Computed values

compound, system, functional, remark, "Eth (thermochemical, 0 K) [eV]"
dissociative ionization of gaseous SiClBrI into SiClBr + I⁺ + 2 e⁻ by electron impact, -, CCSD(T)//ωB97X-D3(BJ), not checked against measurements, 11.58
gas-phase dissociative ionization e⁻ + acac → CH3CCHC(O)CH3⁺ + O + 2 e⁻, parent molecule: the neutral radical of the acetylacetonato ligand, PBE0-D3(BJ)//ωB97X-D3(BJ), not checked against measurements, 12.93
gas-phase dissociative electron attachment e⁻ + Si(NH2)(OMe) → Si(NH2)⁻ + OCH3, -, CCSD(T)//ωB97X-D3(BJ), not checked against measurements; a ground state's spin is unsure, 4.62
gas-phase dissociative ionization e⁻ + SiH2(NEt2)2 → SiH2(NEt2)⁺ + NEt2 + 2 e⁻, -, ωB97M-V//ωB97X-D3(BJ), not checked against measurements, 10.03